Calculations on the (1 0 0) face of Ta3Nb2Fe (Cmmm, orthorhombic) (9.0 Å slab) with HSE06 (remark: doubtful: it includes the strain energy of another functional's geometry) yield a γ_surf of 2.3 J/m2.
Calculations on the (100) surface of SrMgAg (P4/nmm) (4.5 Å film) with r2SCAN yield a γ_surf of 0.6 J/m2.